## HfZrTi2O8 (Imm2)
PBE results
mean interatomic distance between hafnium and its 6 nearest neighbouring atoms: 2.083 angstrom

## CoPt₂Cu(110) surface (Pmmm), 4.3 Å thin film
revPBE results
calculated band-gap energy: 0.00 eV

## Ge₅HfN₈ (I4̄), Al_{Ge} (site 2 of 2), substitution level 1/10
r²SCAN results
lattice constant a: 6.966 angstrom
c: 6.920 angstrom
doped-site bond distance d_avg, averaged over the 4 nearest neighbours: 1.909 angstrom
lattice volume change on a per-atom basis: 0.167 %

## BiInS₃, two-dimensional (2D) nanosheet
LDA results
remark: doubtful
electron affinity: 4.97 eV

## HfSnGe₂Si₂N₈ (P1)
PBEsol results
electron band mass: 0.32 m_e

## Ba₂MnO₃(001) surface (C2/c), 19.0 Å thin film
LDA results
remark: not the ground state
largest local magnetic moment (spin contribution): 4.213 μB

## BAl₂P₂As(100) surface (Imm2), 5.5 Å thin film
r²SCAN results
E_surf: 1.06 J/m^2

## Mg3ZnO4 (P4/mmm), (110) surface, 4.3 Å film
PBE results
E_surf: 0.80 J/m^2

## SiGeC₂ (Cm)
LDA results
formation energy referenced to the P63mc phases of SiC and GeC: -0.033 meV/atom

## Pt5PdSi3 (C2), Ni substituting for Pd, 1 in 4
PBE results
density of states N(E) averaged over approximately EF ± 0.4 eV: 0.301 states/eV per atom

## Sb2S3 (Pnma), sheet, 1 layer
LDA results
formation enthalpy: -0.22 eV/atom

## BiSbSe₂I₂ (Pmc2₁), two-dimensional (2D) nanosheet, N = 2 layers
PBE+D3(BJ) results
mean NN distance: 2.857 angstrom
z_max − z_min of the atomic positions: 22.44 angstrom
average interlayer spacing: 10.46 angstrom

## Nb₄CN₂ (I4̄m2)
PET-OMat-S (machine-learned potential) results
remark: without LO-TO splitting
highest Γ-point phonon frequency: 605 1/cm

## Si3CSn2 (P3m1), Co substituting for Si (next to 1 Si and 3 Sn), 1 in 12
PBEsol results
density of states N(E) averaged over approximately EF ± 0.4 eV: 0.285 states/eV per atom

## LaMnSi₂ (Cmcm)
vdW-DF results
density of states N(E) averaged over approximately EF ± 0.4 eV: 0.511 states/eV per atom
spin polarization near the Fermi level: -22.24 %
largest local magnetic moment (spin contribution): 1.835 μB
experiment: ordered moment 2.07 μB (TbFeSi2 type, for Mn, neutron diffraction)

## NiCu (Pm-3m), (110) surface, 6.0 Å film
PBE results
mean NN distance: 2.429 angstrom
height difference between the highest and lowest nuclei in the film: 4.053 angstrom
minimum interatomic distance: 2.405 angstrom

## SnSi₂Ge₃ (P2), B_{Si} (site 1 of 3), substitution level 1/8
PBEsol results
remark: doubtful
ΔE_sub: 0.95 eV

## GeSc2Se2Te2 (F222)
PBE results
remark: doubtful: the gap is so narrow that the bands may be crossed or inverted
calculated band-gap energy: 0.14 eV

## NiClI (R3m), two-dimensional (2D) nanosheet, layer number N = 1
rev-vdW-DF2 results
formation enthalpy: -0.46 eV/atom

## K2S (Fm-3m), (111) surface, 8.5 Å film
PBE results
calculated Eg (direct): 2.239 eV

## AuAg9InSn (P4mm), neutral Au-on-Ag antisite (next to 8 Ag, 2 Au and 2 Sn), 24-atom cell
r²SCAN results
mean outward displacement of first-shell atoms from the defect site: 0.000 angstrom
maximum host-atom displacement: 0.037 angstrom

## CuAl(112̄0) surface (R3̄m), 6.9 Å thin film
WC results
remark: doubtful
density of states N(E) averaged over approximately EF ± 0.2 eV: 0.342 states/eV per atom

## Co₃RhAl₄ (Im3̄m), In_{Al}, substitution level 1/16
PW91 results
remark: doubtful: it includes the strain energy of another functional's geometry
ΔE_sub: 2.22 eV

## NaLaZr2O6 (Imm2)
PBEsol results
remark: doubtful
hole eff. mass (directional harmonic avg.): 1.891 m_e